DFT results

compound; space group; case; functional; remark; energy of formation [eV/atom]; lab value
GeSc2Se2Te2; Imm2, No. 44; -; optB88-vdW; -; -1.1; -
MnFeP2Te6; R3; -; rVV10; doubtful; 0.0; -
ZrPtSiGe; Pmn2_1, No. 31; -; optB88-vdW; doubtful: it includes the strain energy of another functional's geometry; -0.6; -
ordered Cd0.4Zn0.6S0.6Se0.4; R3m, No. 160; -; LDA; -; -0.7; -
ordered Ge0.5Sn0.5Si2N4; Pm, No. 6; -; PBE; -; -0.6; -
magnesium germanium nitride (MgGeN2); P3m1, No. 156; -; PBEsol; -; -0.5; -
ordered Hf0.25Zr0.75N; Imm2, No. 44; -; r2SCAN; -; -1.9; -
Hf3TaS3Se5; Pm, No. 6; -; PBE+D3(BJ); -; -1.3; -
ordered GaTe0.5Se0.5; Cm, No. 8; -; LDA; doubtful: it includes the strain energy of another functional's geometry; -0.4; -
Y2In; P6_3/mmc, No. 194; -; PET-OMat-S (machine-learned potential); -; -0.4; -
Pb4SnSe5; I4/mmm, No. 139; -; PET-OMAD-S (machine-learned potential); -; -0.5; -
ScAlSe3; P3m1; -; r²SCAN+D3(BJ); -; -1.5; -
ordered W0.5Mo0.5Pt; Pmm2, No. 25; -; rev-vdW-DF2; -; -0.3; -
2H-tin disulfide; P-3m1, No. 164; 2D sheet, 1 monolayer; LDA; -; -0.4; -
Ba2SrTi3O9; P-3m1, No. 164; -; SevenNet-0 (machine-learned potential); -; -3.1; -
CaWO4; I41/amd; -; PBE; -; -2.6; CaWO4 (I41/a): formation enthalpy = -1645.2 kJ/mol (single crystal, 298 K)
CaZn2Ge2; P4/nmm, No. 129; -; PET-OMAD-S (machine-learned potential); -; -0.4; -
LuNiP; F-43m; -; PBEsol; -; -1.0; -
ordered WTe1.5S0.5; Cm, No. 8; -; r²SCAN+rVV10; -; -0.3; -
FeCoB2; Pmn2_1, No. 31; -; PBE; -; -0.4; -
Li3PSe3S; Cm; -; PBE+D3(BJ); doubtful: it includes the strain energy of another functional's geometry; -0.8; -
niobium monocarbide (NbC); P6_3/mmc, No. 194; -; PBE; doubtful: it includes the strain energy of another functional's geometry; -0.5; NbC (B1, Fm-3m): formation enthalpy = -33.7 kcal/mol (298 K)
ordered Hf0.5Ti0.5SiGe; P2, No. 3; -; PBE; doubtful: it includes the strain energy of another functional's geometry; -0.4; -
NaLi2S3; Amm2, No. 38; -; PET-OMat-S (machine-learned potential); -; -0.9; -